First-principles data

* Na2Ca3Br8 (C2/m, no. 12), 300 K: r2SCAN+rVV10 frequency at which the normalised accumulated lattice thermal conductivity reaches 50% 25 1/cm, frequency at which the normalised accumulated lattice thermal conductivity reaches 90% 103 1/cm